First-principles data

monolayer SiSe (SnS type), polar initial guess, then relaxed by r2SCAN meta-GGA (remark: not checked against measurements; another form is lower than the polar one) -> valence band maximum relative to the vacuum above -5.309 eV, conduction band minimum relative to the vacuum above -3.751 eV
4-layer GaS stack with AbbA BaaB AccA CaaC stacking, stacking sequence read from the bottom up, capital letters denote anions by DFT-LDA (remark: not checked against measurements) -> valence band maximum relative to the vacuum above -5.832 eV, conduction band minimum relative to the vacuum above -4.217 eV